Computed values

1. (010)-oriented Sr3Fe2O5 surface [Immm], 7.6 Å film: PBEsol surface energy per unit area 0.99 J/m2
2. MnBr2 (manganese bromide) [C2/m], Ag substitutional on Mn (Ag_Mn), 1 in 12: rVV10 (remark: doubtful: it relaxed to a cell whose proportions differ from the given one's by over 8%) total spin magnetic moment of the cell 4.997 μB, max. atomic spin moment ms 4.348 μB
3. (11-20)-oriented GaAlPSb surface [P3m1], 12.3 Å film: SCAN (remark: doubtful: it includes the strain energy of another functional's geometry) surface energy per unit area 0.49 J/m2
4. W2Se3S [Cm], freestanding sheet, 1 layer: HSE06@PBE (remark: doubtful) ionization potential 5.22 eV